First-principles data

AuH in P6_3mc was studied in optB88-vdW, where its density of states within about 0.2 eV of the Fermi energy equals 0.073 states/eV per atom.
MnCo2Pb in Fm-3m (-0.75% uniaxial strain along [001]) was studied in PBEsol, where its density of states within about 0.2 eV of the Fermi energy equals 0.400 states/eV per atom, its mean magnitude of the group velocity on the Fermi surface equals 4.968 10⁵ m/s, its largest local magnetic moment (spin contribution) equals 3.184 μB, its E_strained − E_unstrained equals 0.258 meV atom⁻¹ and its longitudinal stress in uniaxial tension (+) or compression (−) equals -0.830 GPa.
ordered TiSi0.5Ge0.5 in Pmmm ([001], [100] shear strain component = +3%) was studied in PBEsol, where its density of states within about 0.2 eV of the Fermi energy equals 0.598 states/eV per atom, its mean magnitude of the group velocity on the Fermi surface equals 3.666 10⁵ m/s, its E_strained − E_unstrained equals 2.671 meV atom⁻¹ and its shear component of the stress tensor equals 1.929 GPa.
Sc3AsSeS in Imm2 ((001) biaxial strain, ε = -0.5%) was studied in HSE12s, where its density of states within about 0.2 eV of the Fermi energy equals 0.361 states/eV per atom.
Within HSE06, Ta5Mo in Cmmm is found to have a density of states within about 0.2 eV of the Fermi energy of 0.822 states/eV per atom.
BaPd2Ga in Pmmn was studied in PBEsol, where its density of states within about 0.2 eV of the Fermi energy equals 0.370 states/eV per atom, its Voigt–Reuss–Hill shear modulus equals 20.15 GPa, its Hill Young's modulus E_H equals 54.01 GPa, its Poisson's ratio (Hill) equals 0.340, its polycrystalline longitudinal sound velocity equals 3.306 km s⁻¹ and its S-wave velocity of the polycrystalline material equals 1.627 km s⁻¹.
Ta2Ti3C2N3 in P3m1 was studied in r²SCAN, where its density of states within about 0.2 eV of the Fermi energy equals 0.748 states/eV per atom.
Within WC, Mn2Al in I4/mmm ((110) biaxial strain, ε = +1%) is found to have a density of states within about 0.2 eV of the Fermi energy of 0.954 states/eV per atom and a mean magnitude of the group velocity on the Fermi surface of 2.082 10⁵ m/s.
Within PBEsol+D3(BJ), Mg3LiAg2 in P4/mmm is found to have a density of states within about 0.2 eV of the Fermi energy of 0.321 states/eV per atom.
Within r²SCAN, CaAuGe2 in Cmcm is found to have a density of states within about 0.2 eV of the Fermi energy of 0.264 states/eV per atom.
Within PBEsol, IrPt2PdSi4 in Pm (-1.6% uniaxial strain along [001]) is found to have a density of states within about 0.2 eV of the Fermi energy of 0.233 states/eV per atom, an E_strained − E_unstrained of 2.520 meV atom⁻¹ and a longitudinal stress in uniaxial tension (+) or compression (−) of -3.393 GPa.
Ni2AgAl4 in R-3m was studied in LDA, where its density of states within about 0.2 eV of the Fermi energy equals 0.422 states/eV per atom.
Within PBEsol, La2Ir4GeSi3 in P-4m2 (-3.6% biaxial strain in the (001) plane) is found to have a density of states within about 0.2 eV of the Fermi energy of 0.600 states/eV per atom, an E_strained − E_unstrained of 40.22 meV atom⁻¹ and a ⟨σ_∥⟩ (tension positive) of -10.27 GPa.
HfZr2O in C2 (at p = 9 GPa) was studied in optB88-vdW, where its density of states within about 0.2 eV of the Fermi energy equals 0.623 states/eV per atom.
SrAg3Ga in I4mm was studied in WC, where its density of states within about 0.2 eV of the Fermi energy equals 0.462 states/eV per atom.
Ti3Sn in Pm-3m (+2.4% biaxial strain in (110), no Poisson relaxation) was studied in r2SCAN+SOC, where its density of states within about 0.2 eV of the Fermi energy equals 1.272 states/eV per atom, its mean magnitude of the group velocity on the Fermi surface equals 1.767 10⁵ m/s, its E_strained − E_unstrained equals 17.87 meV atom⁻¹ and its ⟨σ_∥⟩ (tension positive) equals 6.328 GPa.
Within HSE12s+SOC, Y3Ru2In in P4/mmm is found to have a density of states within about 0.2 eV of the Fermi energy of 0.432 states/eV per atom.
CuSnBiSb in Pm was studied in HSE06, where its density of states within about 0.2 eV of the Fermi energy equals 0.277 states/eV per atom.
PdNiSi in P4/nmm (constrained to the PdNiGe lattice) was studied in r²SCAN, where its density of states within about 0.2 eV of the Fermi energy equals 0.151 states/eV per atom.
Nb6CoPt in Pm-3 was studied in mTASK, where its density of states within about 0.2 eV of the Fermi energy equals 0.651 states/eV per atom, its spin polarisation of the electronic states near the Fermi level equals 6.44 % and its largest local magnetic moment (spin contribution) equals 1.907 μB.
ordered YIn0.5Ga0.5 in P4/mmm was studied in HSE06 (remark: doubtful: it relaxed to a cell whose proportions differ from the given one's by over 8%), where its density of states within about 0.2 eV of the Fermi energy equals 0.441 states/eV per atom and its mean magnitude of the group velocity on the Fermi surface equals 4.703 10⁵ m/s.
Cu3Au-type Ni3Pt was studied in BLYP, where its density of states within about 0.2 eV of the Fermi energy equals 1.575 states/eV per atom, its spin polarisation of the electronic states near the Fermi level equals -66.92 % and its largest local magnetic moment (spin contribution) equals 0.659 μB.
NiCu2 in Cmmm (on the lattice of NiAu2) was studied in r²SCAN, where its density of states within about 0.2 eV of the Fermi energy equals 1.073 states/eV per atom.
CrFe2Pt in I-4m2 was studied in r²SCAN (remark: doubtful), where its density of states within about 0.2 eV of the Fermi energy equals 0.792 states/eV per atom, its mean magnitude of the group velocity on the Fermi surface equals 2.886 10⁵ m/s, its spin polarisation of the electronic states near the Fermi level equals -56.13 %, its largest local magnetic moment (spin contribution) equals 3.118 μB and its orbital moment m_orb of the most strongly magnetic element equals 0.061 μB.